Calculated properties

We ran WC on the (001) face of MgEr2 (space group I4/mmm) (6.6 Å film) (remark: doubtful: it includes the strain energy of another functional's geometry) and found that its γ_surf is 0.82 J/m².

When Co substituting for In in chalcopyrite CuInSe2 (space group I-42d) (1 in 10) is calculated with r2SCAN+rVV10 (remark: doubtful: the moment doesn't fit the electron count, so bands are partly filled on this k-mesh), the net spin magnetisation per cell is 2.116 μB and the highest spin magnetic moment among all atomic sites is 2.283 μB.

When a free-standing 2D crystal of ordered AuBr0.5I0.5 is calculated with r2SCAN meta-GGA (remark: doubtful), the CBM depth below vacuum is 2.85 eV.

When a silicon dopant on an arsenic site (Si_As) in Ca3AsP2 (space group P-62m) (1 in 6) is calculated with PBEsol+SOC (remark: doubtful), the net spin magnetisation per cell is 0.437 μB and the highest spin magnetic moment among all atomic sites is 0.050 μB.